PBEsol gives Pb2GeSi (P-4m2) a density ρ of 7.029 g/cm³, a mean nearest-neighbour distance of 2.695 Å, a length of lattice vector a of 4.414 Å, a c lattice constant of 6.244 Å and an average distance between Pb and its 4 nearest neighbours of 2.704 Å.

PBE predicts that TiZrN2 (C2/m) has a density ρ of 6.333 g/cm³, a mean nearest-neighbour distance of 2.165 Å, a length of lattice vector a of 10.40 Å, a b of 3.139 Å, a c lattice constant of 5.451 Å and a conventional-cell β of 99.97 degrees.

PBE gives Mg3Sn3S4Se2 (P2/c) (m/n superlattice, m = 2, n = 2) a density ρ of 4.335 g/cm³, a mean nearest-neighbour distance of 2.673 Å, a length of lattice vector a of 9.693 Å, a b of 8.133 Å, a c lattice constant of 6.955 Å and a conventional-cell β of 91.85 degrees.

PBEsol predicts that CuAgIn2S4 (P-4m2) (m/n superlattice, m = 1, n = 1) has a density ρ of 4.949 g/cm³, a mean nearest-neighbour distance of 2.408 Å, a length of lattice vector a of 3.945 Å, a c lattice constant of 11.41 Å, an average distance between Cu and its 4 nearest neighbours of 2.291 Å and an average distance between Ag and its 4 nearest neighbours of 2.497 Å.

r2SCAN predicts that KGeSb (P63mc) has a density ρ of 4.020 g/cm³, a mean nearest-neighbour distance of 2.971 Å, a length of lattice vector a of 4.156 Å, a c lattice constant of 12.90 Å and an average distance between Ge and its 3 nearest neighbours of 2.733 Å.

PBEsol predicts that ordered Ge0.5Sn0.5O2 (P21/m) has a density ρ of 5.817 g/cm³, a mean nearest-neighbour distance of 1.932 Å, a length of lattice vector a of 3.871 Å, a b of 3.862 Å, a c lattice constant of 9.749 Å and a conventional-cell β of 90.28 degrees.

PBEsol predicts that ordered HfSi0.5Ge0.5O4 (Cmmm) (m/n superlattice, m = 1, n = 1) has a density ρ of 7.718 g/cm³, a mean nearest-neighbour distance of 1.871 Å, a length of lattice vector a of 6.414 Å, a b of 6.555 Å, a c lattice constant of 5.994 Å and an average distance between Si and its 6 nearest neighbours of 1.835 Å.

PBEsol gives V3Mn3Pb2 (P-6m2) a density ρ of 10.24 g/cm³, a mean nearest-neighbour distance of 2.520 Å, a length of lattice vector a of 5.680 Å, a c lattice constant of 4.250 Å and an average distance between Pb and its 12 nearest neighbours of 2.846 Å.

PBE+D3(BJ) gives ordered Hf0.5Zr0.5S0.5Se0.5Te (P3m1) (m/n superlattice, m = 2, n = 2) a density ρ of 6.791 g/cm³, a mean nearest-neighbour distance of 2.698 Å, a length of lattice vector a of 3.778 Å, a c lattice constant of 25.16 Å, an average distance between Hf and its 3 nearest neighbours of 2.595 Å and an average distance between Zr and its 3 nearest neighbours of 2.606 Å.

PBE predicts that TaAgS2 (P63mc) has a density ρ of 7.991 g/cm³, a mean nearest-neighbour distance of 2.469 Å, a length of lattice vector a of 3.349 Å, a c lattice constant of 15.10 Å and an average distance between Ag and its 4 nearest neighbours of 2.684 Å.

PBE predicts that Ta2CN (P-6m2) (m/n superlattice, m = 4, n = 4) has a density ρ of 14.28 g/cm³, a mean nearest-neighbour distance of 2.237 Å, a length of lattice vector a of 3.004 Å, a c lattice constant of 23.09 Å, an average distance between N and its 6 nearest neighbours of 2.259 Å and an average distance between C and its 6 nearest neighbours of 2.253 Å.

PBE gives Ti2Ta2CN (Cmmm) (m/n superlattice, m = 1, n = 1) a density ρ of 10.06 g/cm³, a mean nearest-neighbour distance of 2.102 Å, a length of lattice vector a of 7.065 Å, a b of 7.247 Å, a c lattice constant of 3.118 Å and an average distance between N and its 6 nearest neighbours of 2.146 Å.

PBEsol predicts that In2Al2SbAsP2 (Pmm2) (2 + 2 superlattice) has a density ρ of 4.434 g/cm³, a mean nearest-neighbour distance of 2.482 Å, a length of lattice vector a of 4.134 Å, a b of 16.73 Å, a c lattice constant of 5.873 Å and an average distance between As and its 4 nearest neighbours of 2.536 Å.

PBEsol predicts that Cu2PdSn (Pmn21) has a density ρ of 10.08 g/cm³, a mean nearest-neighbour distance of 2.677 Å, a length of lattice vector a of 4.390 Å, a b of 4.828 Å, a c lattice constant of 5.473 Å and an average distance between Cu and its 12 nearest neighbours of 2.735 Å.

PBEsol predicts that elemental rhodium (Fm-3m) (remark: doubtful) has a density ρ of 12.67 g/cm³. In experiments on it, the density is 12.41 g/cm³ (at STP).

PBEsol gives FeCoPt (I4mm) a density ρ of 13.81 g/cm³, a mean nearest-neighbour distance of 2.493 Å, a length of lattice vector a of 2.679 Å, a c lattice constant of 10.38 Å and an average distance between Pt and its 12 nearest neighbours of 2.654 Å.